Computed values

| Crystal | Case | Method | Remark | Result |
|---|---|---|---|---|
| acid hydrolysis of the Si–N bond of Si(OH)₂-NH in the Si(OH)₂NH(SiH₂NH)₃ ring (silicon nitride cluster model) with H₃O⁺ in aqueous solution | extra explicit waters: 3, etchant: 1 M, mechanism: associative | ωB97M-V/SMD//B3LYP-D4 | this method missed its lab check; ωB97M-V's Si-N barriers are far below those from measured etch rates | Gibbs energy barrier at 25 °C (largest rise from the reactants or any minimum reached first) 41.1 kJ/mol; log10 of the Eyring rate per bond in s⁻¹ (25 °C, 1 mol/L of etchant) 5.6; log10 of the second-order Eyring rate constant per bond in L mol⁻¹ s⁻¹ (25 °C, dilute limit) 5.6 |
| the aqueous oxidation of the Ge-Ge bond of Ge(GeH3)3-GeH3 (a cluster model of germanium) by HO2⁻ | 3 further explicit waters, etchant at 1 mol/L, multistep oxidation | ωB97M-V/C-PCM//B3LYP-D4 | this method missed its lab check; ωB97M-V's barriers for Ge and SiGe are far above those from measured etch rates | Gibbs energy barrier at 25 °C (largest rise from the reactants or any minimum reached first) 101.7 kJ/mol; log10 of the Eyring rate per bond in s⁻¹ (25 °C, 1 mol/L of etchant) -5.0 |
| oxidation of the Ge–Si bond in the SiGe cluster model Ge(SiH₃)₂F-SiH₃ by H₂O₂ in aqueous solution | with 3 extra water molecules treated explicitly, 1 mol L⁻¹ etchant, oxidation via a multistep mechanism | r2SCAN-D4/SMD//B3LYP-D4 | this method missed its lab check; ωB97M-V's barriers for Ge and SiGe are far above those from measured etch rates | Gibbs energy barrier at 25 °C (largest rise from the reactants or any minimum reached first) 74.0 kJ/mol; log10 of the Eyring rate per bond in s⁻¹ (25 °C, 1 mol/L of etchant) -0.2 |
| neutral Si–Ge bond hydrolysis in Si(GeH₃)₂(OH)–GeH₃ (SiGe cluster model) in water | neat H₂O, associative path, 3 added explicit H₂O | ωB97M-V/SMD//B3LYP-D4 | this method missed its lab check; a lower path may exist; ωB97M-V's barriers for Ge and SiGe are far above those from measured etch rates | Gibbs energy barrier at 25 °C (largest rise from the reactants or any minimum reached first) 94.1 kJ/mol; log10 of the Eyring rate per bond in s⁻¹ (25 °C, in pure water) -3.7 |
| water-induced Si–H scission in the Si model cluster SiH(SiH₃)₂-H under aqueous conditions | neat H₂O, 4 added explicit H₂O, direct route other than the lowest-lying one located, no intermediate adduct | r2SCAN-D4/SMD//B3LYP-D4 | this method missed its lab check | Gibbs energy barrier at 25 °C (largest rise from the reactants or any minimum reached first) 113.3 kJ/mol |
| Ga–O bond cleavage in the Ga silicate cluster model [Ga(OH)₃-OSi(OH)₃]⁻ by HF₂⁻ in aqueous solution | 3 additional explicit water molecules, 1 M etchant, alternative to the lowest pathway found, incoming group binds to the metal first | ωB97M-V/SMD//B3LYP-D4 | this method missed its lab check; continuum solvation is poor at so high a charge; the metal has fewer neighbors than in many solids, so may react far more easily than its film; the metal may hold too few waters; ωB97M-V's barriers on metals are below measured ones; forms with a further bridge, which can be much lower, were left out | Gibbs energy barrier at 25 °C (largest rise from the reactants or any minimum reached first) 46.0 kJ/mol |
| Si-Ge bond breaking by HF₂⁻(aq) in SiGe modeled as a SiHF₂-GeH₃ cluster | extra explicit waters: 3, etchant: 1 M, mechanism: associative | ωB97M-V/SMD//B3LYP-D4 | this method missed its lab check; ωB97M-V's barriers for Ge and SiGe are far above those from measured etch rates | Gibbs energy barrier at 25 °C (largest rise from the reactants or any minimum reached first) 35.4 kJ/mol; log10 of the Eyring rate per bond in s⁻¹ (25 °C, 1 mol/L of etchant) 6.6; log10 of the second-order Eyring rate constant per bond in L mol⁻¹ s⁻¹ (25 °C, dilute limit) 7.8 |
| wet-etch step in which aqueous H₃O⁺ cleaves the Si-Si bond of the Si cluster model Si(SiH₃)(OH)₂-SiH₃ by acid hydrolysis | 3 additional explicit water molecules, 1 M etchant, direct pathway without adduct formation | ωB97M-V/SMD//B3LYP-D4 | this method missed its lab check; probably too high, as the hydronium must stay beside the bond | Gibbs energy barrier at 25 °C (largest rise from the reactants or any minimum reached first) 136.0 kJ/mol; log10 of the Eyring rate per bond in s⁻¹ (25 °C, 1 mol/L of etchant) -11.0; log10 of the second-order Eyring rate constant per bond in L mol⁻¹ s⁻¹ (25 °C, dilute limit) -11.0 |
| aqueous cleavage of the Si-O bond of Si(CH3)(OH)2-OSiH3 (a cluster model of a low-k organosilicate) by water (helped by NH4⁺) | extra explicit waters: 3, etchant: 1 M, mechanism: associative | r2SCAN-D4/SMD//B3LYP-D4 | this method missed its lab check | Gibbs energy barrier at 25 °C (largest rise from the reactants or any minimum reached first) 94.2 kJ/mol; log10 of the Eyring rate per bond in s⁻¹ (25 °C, 1 mol/L of etchant) -3.7 |
| aqueous cleavage of the Si-Si bond of SiH-Si under the dimer of a nine-atom cage cut from Si(100) and capped with H (a cluster model of silicon) by water | +3 explicit H2O, pure H2O, direct, no adduct | r2SCAN-D4/SMD//B3LYP-D4 | this method missed its lab check | Gibbs energy barrier at 25 °C (largest rise from the reactants or any minimum reached first) 124.1 kJ/mol; log10 of the Eyring rate per bond in s⁻¹ (25 °C, in pure water) -8.9 |
| aqueous cleavage of the Si-N bond of SiF3-NHSiH3 (a cluster model of silicon nitride) by NH2OH (by its O) | 3 extra explicit H2O, [etchant] = 1 M, associative alternative to the lowest pathway found | LC-ωPBE-D3(BJ)/SMD//B3LYP-D4 | this method missed its lab check; rough, as a constrained structure stands in for a saddle; ωB97M-V's Si-N barriers are far below those from measured etch rates | Gibbs energy barrier at 25 °C (largest rise from the reactants or any minimum reached first) 45.0 kJ/mol |
| aqueous cleavage of the Si-O bond of Si(OH)2-O in the ring Si(OH)2O(Si(OH)2O)2 (a cluster model of strained SiO2) by F⁻ | extra explicit waters: 3, etchant: 1 M, mechanism: associative | PBE0-D3(BJ)/SMD//B3LYP-D4 | this method missed its lab check | Gibbs energy barrier at 25 °C (largest rise from the reactants or any minimum reached first) 59.7 kJ/mol; log10 of the Eyring rate per bond in s⁻¹ (25 °C, 1 mol/L of etchant) 2.3 |
| reaction of Si(OH)F₂-H with F⁻ in water that breaks the Si–H bond | extra explicit waters: 3, etchant: 1 M, mechanism: associative | r2SCAN-D4/SMD//B3LYP-D4 | this method missed its lab check | Gibbs energy barrier at 25 °C (largest rise from the reactants or any minimum reached first) 78.5 kJ/mol; log10 of the Eyring rate per bond in s⁻¹ (25 °C, 1 mol/L of etchant) -1.0 |
| aqueous B-N scission with HF as the etching species (B(OH)₂-NHSiH₃ cluster for SiBN) | extra explicit waters: 3, etchant: 1 M, mechanism: associative | DLPNO-CCSD(T)/CBS//B3LYP-D4 plus ωB97M-V/SMD solvation | this method missed its lab check | Gibbs energy barrier at 25 °C (largest rise from the reactants or any minimum reached first) 82.3 kJ/mol; log10 of the Eyring rate per bond in s⁻¹ (25 °C, 1 mol/L of etchant) -1.6 |
| Si-Si scission by HCl(aq) (Si model cluster: SiH₂(SiH₃)-SiH₃) | direct reaction with 1 M pre-associated etchant without forming an adduct, 3 extra explicit solvent waters | ωB97M-V/C-PCM//B3LYP-D4 | this method missed its lab check | Gibbs energy barrier at 25 °C (largest rise from the reactants or any minimum reached first) 131.1 kJ/mol; log10 of the Eyring rate per bond in s⁻¹ (25 °C, 1 mol/L of preassociated etchant) -10.2 |
| the aqueous cleavage of the Ti-N bond of Ti(OH)3-NHTi(OH)3 (a cluster model of the oxidised surface of a nitride of Ti) by F⁻ | 3 further explicit waters, etchant at 1 mol/L, a path on which the metal first binds the new group | LC-ωPBE-D3(BJ)/SMD//B3LYP-D4 | this method missed its lab check; the metal has fewer neighbors than in many solids, so may react far more easily than its film; the metal may hold too few waters; ωB97M-V's barriers on metals are below measured ones; forms with a further bridge, which can be much lower, were left out | Gibbs energy barrier at 25 °C (largest rise from the reactants or any minimum reached first) 24.9 kJ/mol; log10 of the Eyring rate per bond in s⁻¹ (25 °C, 1 mol/L of etchant) 8.4 |